Calculated properties

compound & functional & remark & Δ$_{r}$E for separately adsorbed species [eV] \\
\hline
reaction Al(CH3CH(CH2)CH3)2(CH3)* → Al(CH3CH(CH2)CH3)(CH3)* + CH3CH(CH2)CH3* on Al-terminated Al3Ta(110) & r2SCAN+rVV10//rev-vdW-DF2 & this method puts whole depositions too far uphill; a bond is so stretched that an adsorbate may be little more than its pieces & 0.24 \\